Simulation summary

formula & case & functional & remark & result \\
\hline
the gas-phase reaction Sc(Me-amd)Cp2 → ScCp2 + Me-amd & Me-amd: N,N'-dimethylacetamidinate & optB88-vdW//PBE0-D3(BJ) & not checked against measurements & reaction enthalpy at 298 K 429.9 kJ/mol \\
gas-phase reaction Ru(cyclo[CHCHCHCHN])(EtCp) + Si(OH)(NH2)3 → Ru(cyclo[CHCHCHCHN])(OSi(NH2)3) + EtCpH & second reactant: a molecular model of a silanol on nitride; surface modeled: silicon nitride; EtCpH: 1-ethylcyclopentadiene & PBE0-D3(BJ)//ωB97X-D3(BJ) & not checked against measurements; the new group bends back onto the metal, which a surface may not allow & reaction enthalpy at 298 K 201.2 kJ/mol \\
the gas-phase reaction AlCl2(OMe) → AlHCl2 + HCHO & - & PBE0-D3(BJ) & not checked against measurements & reaction enthalpy at 298 K 218.0 kJ/mol; reaction entropy at 298 K and 1 bar 144 J/(mol K) \\
gas-phase reaction AlHI2 → AlHI + I & - & r²SCAN+rVV10//PBE0-D3(BJ) & not checked against measurements & reaction enthalpy at 298 K 327.0 kJ/mol \\